First-principles data

Cl3LiZn [Cmc21], two-dimensional crystal, 1 layer by HSE03 → computed bandgap energy 6.03 eV
CuGaPt2 [I4/mmm] by DFT (r2SCAN) → lattice parameter a 3.999 Å, unit-cell parameter c 6.969 Å
C6Hf2Ta3V [C2/m] by hybrid DFT (HSE06) → density of states within about 0.4 eV of the Fermi energy 0.242 states/eV per atom
Ag3K2RbSb2 [R-3m], neutral missing K atom (V_K), 32-atom cell, from the pure elements by DFT (PBEsol) → energy of formation 1.99 eV
γ′-gallium monoselenide [R-3m], two-dimensional crystal, 1 layer by PBEsol+D3(BJ) → CBM depth below vacuum 3.88 eV; vs experiment: GaSe (phase not stated): electron affinity = 3.35 eV
SrRuSi3 [I4mm], (100) surface, 6.3 Å film by r2SCAN+SOC → computed bandgap energy 0.00 eV
SeTe5Zn6 [Cm], Hg dopant on a Zn site (Hg_Zn) (site 3 of 6), 1 in 18 by r2SCAN+rVV10 → computed largest eigenvalue gap in the neighborhood of the Fermi level 1.328 eV, computed ε(lowest unoccupied) − ε(highest occupied) 1.328 eV
Co3Cu4Ni [Pm] by hybrid DFT (HSE06) → computed bandgap energy 0.00 eV
ScAsTe [Pnma] by hybrid DFT (HSE06) → ΔH_f -1.14 eV/atom
A15 SiW3 [Pm-3n] by r2SCAN-L → ΔH_f 0.02 eV/atom
In5Ti2 [P4/mbm], Sn dopant on a Ti site (Sn_Ti), 1 in 8 by DFT (r2SCAN) → ΔE_sub 1.80 eV
plutonium ditelluride(101) slab [P4/nmm], 7.8 Å film by BEEF-vdW → density of states within about 0.2 eV of the Fermi energy 2.100 states/eV per atom, spin polarization near the Fermi level 98.99 %, largest single-site spin moment (m_max) 5.322 μ_B
NSc2 [R-3m] by DFT (PBEsol) (remark: without LO-TO splitting) → top zone-centre optical mode 478 cm-1
InAl3As2Sb2 [P3m1], (11-20) surface, 8.5 Å film by HSE03 → computed minimum vertical band gap 1.624 eV
Ni3Si4(10-11) slab [R-3m], 9.3 Å film by hybrid DFT (HSE06) → E_vac − E_F 4.99 eV
Ca2Hf3O8(100) slab [C2/m], 10.5 Å film by DFT (PBEsol) → IP 4.40 eV